Computed values

DFT (PBEsol) run on ordered NaTa0.5Nb0.5O3 [No. 38] finished: volumetric mass density = 4.185 g cm⁻³, average nearest-neighbor distance ⟨dNN⟩ = 1.949 Å, cell length a = 5.669 Å, length of lattice vector b = 7.069 Å, lattice parameter c = 8.235 Å, average of the 4 shortest interatomic distances from the Na site = 2.273 Å
DFT (PBEsol) run on BaAlGaO3H2 [No. 190] finished: volumetric mass density = 4.637 g cm⁻³, average nearest-neighbor distance ⟨dNN⟩ = 1.902 Å, cell length a = 5.525 Å, lattice parameter c = 7.696 Å, average of the 2 shortest interatomic distances from the H site = 1.924 Å
DFT (PBEsol) run on Fe15Co [No. 221], +1% [001] uniaxial strain finished: volumetric mass density = 8.476 g cm⁻³, average nearest-neighbor distance ⟨dNN⟩ = 2.424 Å, min. Fe–1NN distance = 2.422 Å, distance from Fe to its farthest first-shell neighbor = 2.428 Å, average strain perpendicular to the loading direction = -0.334 %
DFT (PBE) run on ZnSe, -1% equibiaxial strain in (001) finished: volumetric mass density = 5.138 g cm⁻³, average nearest-neighbor distance ⟨dNN⟩ = 2.475 Å, min. Se–1NN distance = 2.475 Å, distance from Se to its farthest first-shell neighbor = 2.475 Å [lab value: unstrained ZnSe (cubic, F-43m): density = 5.266 g/cm³ (300 K)]